Zr2TaS6 in C2/m / rVV10 / bulk modulus 42 GPa
Ba2LuScAu2Te6 in C2/m, #12 / optPBE-vdW / theoretical band gap 0.47 eV
Ti2VGe6 in C222, #21, (001) surface plane, t_film = 6.7 Å / WC / density of states within about 0.2 eV of the Fermi level 1.048 states/eV per atom
VW5Mo6 in Immm, Nb substituting for Mo (next to 2 V and 6 W), 1 in 12 / r2SCAN / density of states within about 0.4 eV of the Fermi level 0.458 states/eV per atom